DFT results

wurtzite AlN (P63mc), B on Al's site next to Be on Al's site, charge 0, C1 symmetry by HSE06 at r2SCAN's lattice → mean B–N distance (defect B to 3 N neighbours) 1.634 Å, mean Be–N distance (defect Be to 3 N neighbours) 1.703 Å